Crystal, Space group, System, Functional, Remark, Result
Ge4SeS3, P-1, "interstitial Au, an ordered alloy", hybrid DFT (HSE06), "a lower state may be missing; spin-orbit coupling matters here, and is left out; less sure for a partly filled d or f shell; this method missed its lab check", ε(-1/+1) − E_v 1.10 eV; E_c − ε(-1/+1) 0.54 eV
a shorted capacitor of polar (Pca21) Hf0.5Zr0.5O2 (001) between W(110) electrodes, -, "8 cation planes thick, ordered alloy, bcc W strained to fit the film, abrupt single-domain model, polarization counted from cubic fluorite, with Mo in place of all the outermost cations and 1 O added for each outermost cation at its top interface, polarized toward the top interface", r2SCAN+rVV10, not checked against measurements, P_⊥(mid-film)/P_⊥(bulk) 110 %
reaction Rh(EtCp)(cod)* → Rh(cyclo[C(CHCH3)CHCHCHCH])(cod)* + H* on Rh(211), -, "cod: 1,5-cyclooctadiene", rev-vdW-DF2, "this method missed its lab check; an adsorbate's ring lies on the surface, and has nearly left its metal", reaction barrier measured from the adsorbed reactant 0.51 eV
Hf(HBr)N on Hf/N-terminated HfN(100), -, -, r2SCAN+rVV10//rev-vdW-DF2, the same calculation in rev-vdW-DF2 missed its lab check, "formation energy relative to Hf(s), HBr(g), NH3(g) and H2(g) -0.19 eV"
wurtzite ZnO, P63mc, "Sn on Zn's site, net spin 0 μB at charge +2 and 1 μB at charge +1", hybrid DFT (HSE06), from an extrapolated curve; such values missed their lab check, "reorganisation energy λ for q = +1, starting at the q = +2 equilibrium geometry 0.36 eV; Huang–Rhys factor on the q = +1 potential energy surface, starting from the q = +2 structure 8.4"
excess carbon atom in a-Ta50N32O18, -, "single cell, most stable site, Ta neighbors at 2.09, 2.10, 2.20, 2.21, 2.22, 2.27 Å", DFT (r2SCAN), "a most stable site has a host atom moved to another place, and a lower one may have been missed; a learned potential made the glass", frequency of the lowest of three localized C vibrations with the host held fixed 595 cm⁻¹; middle of the three C normal-mode frequencies in a rigid host 640 cm⁻¹; highest of the three C vibrational frequencies with host atoms fixed 775 cm⁻¹
the reaction Ni(EtCp)2* → Ni(cyclo[C(CHCH3)CHCHCHCH])(EtCp)* + H* on Al-terminated NiAl(100), -, -, optB88-vdW//rev-vdW-DF2, this method puts whole depositions too far uphill; a bond is so stretched that an adsorbate may be little more than its pieces, reaction energy at infinite separation of the adsorbed species -3.19 eV
H2 adsorbed on Si-terminated PtSi(011) (axes b < a < c) precovered with 5.1 CH3 per nm², -, 1.58 nm² surface supercell, optB88-vdW//rev-vdW-DF2, the same calculation in rev-vdW-DF2 missed its lab check on clean surfaces; an adsorbed state may be short-lived, ΔE_ads relative to the clean surface (positive = weaker adsorption) 0.01 eV
O_i in a-In-Ga-Zn-O (In:Ga:Zn = 1:1:4), -, "E_F − E_CBM = 0, Δμ = 0 with respect to ½O2", HISS, "a learned potential made the glass; not checked against measurements, and a related check on crystals missed", site-to-site standard deviation of the formation energy in charge state -2 0.39 eV
short-circuited Ru(0001)/Pca2_1-Hf0.5Zr0.5O2(111)/Ru(0001) heterostructure, -, "6 cation planes thick, ordered alloy, hcp Ru strained to fit the film, abrupt single-domain model, polarization counted from cubic fluorite, with Sc in place of all the outermost cations and 1/2 O removed for each outermost cation at its top interface, polarized away from the top interface", LDA on r2SCAN+rVV10 geometries, not checked against measurements, change in conduction band offset at the top electrode relative to the stoichiometric interface 0.33 eV
amorphous Ga2O3, -, "O atom (bonded to 3 Ga; 3.27 Å from the defect) at interstitial H (charge -1; as H on metal; nearest metals Ga at 1.6 Å, Ga at 2.0 Å, Ga at 3.1 Å, Ga at 3.6 Å and Ga at 3.6 Å)", DFT (r2SCAN), such values missed their lab check; a learned potential made the glass; usually not the lowest form at this charge, ¹⁷O quadrupolar coupling constant C_Q 5.95 MHz; η (EFG) 0.26
sinoite (Si2N2O), -, "Cr_Si, charge -1, spin 3/2, about C1 symmetry, nucleus: Si with 1 O at 1.63 Å and 3 N at 1.68 to 1.74 Å, 3.17 Å from the atom with the most spin", DD-PBE0 on HSE06 geometries, the isotropic part lacks core polarization, Si-29 contact hyperfine constant -8.64 MHz; A_dip(²⁹Si) (A∥ = A_iso + 2A_dip) -0.78 MHz
"Ge(100)-(2×1), with one H on each dimer atom", -, "band of the N-C stretch of CH2 bonded to C and N (mixed with the rock of CH3 bonded to N; the higher in wavenumber of 2 such; one mode per cell) at the reacting site after the step Ge-H* + Hf(NEtMe)4 → Ge-Hf(NEtMe)3* + HNEtMe, 1.3 nm² cell", r2SCAN+rVV10, not checked against measurements; the product may have lower forms, IR band intensity per simulation cell (electric field along the surface normal) 15 km/mol
the reaction RuCp2* → Ru(cyclo[CCHCHCHCH])(Cp)* + H* on Al/Ru-terminated RuAl(110), -, -, harmonic transition-state theory on r2SCAN+rVV10//rev-vdW-DF2, the same calculation in rev-vdW-DF2 missed its lab check on barriers; the slab's lower magnetic state isn't used, log₁₀ of the forward rate constant k_f (s⁻¹) at 200 °C 11.7; log₁₀ of the forward rate constant k_f (s⁻¹) at 300 °C 12.0; log₁₀ of the forward rate constant k_f (s⁻¹) at 400 °C 12.2; common logarithm of the reaction probability per molecule striking the surface from the gas at 300 °C 0.0
GaN(10-10) with every surface Ga capped by one NH2 and every surface N by one H, -, "reaction N-Ga(NMe2)2* + NH3 → N-Ga(NH2)(NMe2)* + HNMe2 (co-reactant's ligand exchange; following N-H* + Ga(NMe2)3 → N-Ga(NMe2)2* + HNMe2; the grafted Ga is bonded to one NH and one NH2 of the surface), 0.99 nm² surface cell", r2SCAN+rVV10, this method missed its lab check on barriers; a higher saddle may lie on the way, "activation energy E_a measured from the adsorbed state 0.80 eV; transition state energy E_TS referenced to the non-interacting reactants 0.11 eV; activation barrier for the reverse reaction, starting from the adsorbed products 0.34 eV"
gaseous AlH2(CF3), -, name: dihydrido(trifluoromethyl)aluminium, binary-encounter-Bethe (BEB) theory on G0W0 levels//ωB97X-D3(BJ), not checked against measurements, electron impact energy at maximum σ_ion 93 eV
3C-SiC, #216, "B_Si-B_C complex, 3C polytype, charge -1, spin 1/2, about C3v symmetry, nucleus: B with 3 C at 1.70 Å, part of the defect, 2.06 Å from the atom with the most spin", DD-PBE0 on HSE06 geometries, -, isotropic hyperfine parameter a for ¹¹B 11.0 MHz; A_dip(¹¹B) (A∥ = A_iso + 2A_dip) 17.0 MHz; e²qQ/h for ¹¹B 1.85 MHz; spin-up minus spin-down electron count in the atom's Voronoi cell 0.213 electrons
"Ir(111), with a quarter layer of O in fcc hollows (2×2)", -, "band of the C-C stretch of CH bonded to two C and Pt (mixed with the scissor of CH2 bonded to C and Ir; the lower in wavenumber of 2 such; one mode per cell) at the reacting site after the step Pt(MeCp)Me3 → C9H15Pt* + H* (Pt(MeCp)Me3 dissociates at a C-H bond of the ring's methyl), 1.0 nm² supercell", DFT (PBEsol), the product may have lower forms, average length of the bonds undergoing the stretching vibration 1.414 angstrom
low-density a-InGaZnO4 model with ρ = 5.24 g·cm⁻³, -, "O atom (bonded to 1 In, 2 Ga and 1 Zn; to 1 In and 2 Ga without the defect; 2.95 Å from the defect) at an O vacancy with one H 4.2 Å away (charge -1; as H on metal; the missing O was bonded to 2 In and 1 Zn; the metals nearest to the vacant site are In at 1.6 Å, In at 1.8 Å, Zn at 2.2 Å, Zn at 2.6 Å and In at 3.4 Å)", DFT (r2SCAN), "such values missed their lab check; a learned potential made the glass; metals trap two of the electrons, and in HSE06 such forms are almost never as stable as charge +1", ¹⁷O quadrupolar coupling constant C_Q -3.34 MHz; η (EFG) 0.58
B_Si at a Si dangling bond with two Si and one O back-bonds near the Si(001)/Al2O3 interface, -, 0.6 Å into the silicon from its upper (001) interface with Al2O3 (interface 1), HISS, one site in one model; not checked against measurements, passivation reaction energy (negative if exothermic) exchanging atoms with α-rhombohedral B and Si (Fermi level at mid-gap of Si) -0.15 eV
gaseous TiMe, -, name: methyltitanium, binary-encounter-Bethe (BEB) theory on G0W0 levels//ωB97X-D3(BJ), not checked against measurements, total electron ionization cross section at 8 eV 0.464 Å²; total electron ionization cross section at 10 eV 1.32 Å²; total electron ionization cross section at 12 eV 2.22 Å²; total electron ionization cross section at 15 eV 3.62 Å²; total electron ionization cross section at 20 eV 5.54 Å²; total electron ionization cross section at 30 eV 7.73 Å²
ordered Hf0.5Zr0.5O2, #7, "v_Zr-v_O complex, O site, 1 Hf + 2 Zr neighbours at a mean 2.11 Å, net moment 0 μB at charge 0 and 1 μB at charge -1", hybrid DFT (HSE06), one charge is never the lowest (negative U); such energies were too low in their lab check, vertical photoluminescence energy for electron capture at charge 0 0.13 eV
5-atom indium cluster supported on bare β-Mo2N(001), -, "most stable structure located, not reacted with the substrate", RPBE, the same calculation in r2SCAN+rVV10 missed its lab check, "average adatom–adatom binding energy per atom of the cluster, isolated-adatom reference (positive = attractive) 0.11 eV; adatom detachment energy (one atom, final state an isolated adatom) 0.11 eV; E_b/n relative to isolated gas-phase atoms (positive = bound) 2.30 eV; ΔE of fission into supported clusters of size 3 and 2 0.30 eV"
"Si0.5Ge0.5(100), with OH on each dimer's Si and H on its Ge, on alternate sides of the row", -, "recoil ejection of Si(OH) from the surface, kick along the outward normal to the group Si(OH) as a whole, which has 2 Si-Ge and 1 Si-Si bonds to the surface and whose Si lies 2.13 Å below the highest atom, 1.22 nm² cell at 0 K", DFT (r2SCAN), not checked against measurements, ΔE for removal of neutral Si(OH) to infinity (all atoms frozen) 5.94 eV